Simulation summary

xenotime YPO4 (I41/amd)
functional: PET-OMAD-S (machine-learned potential)
shear modulus (Hill average): 65.33 GPa
Young's modulus (Hill average): 170.1 GPa
elastic constant C11: 262.3 GPa
elastic constant C12: 32.80 GPa
elastic constant C13: 94.14 GPa
elastic constant C33: 356.9 GPa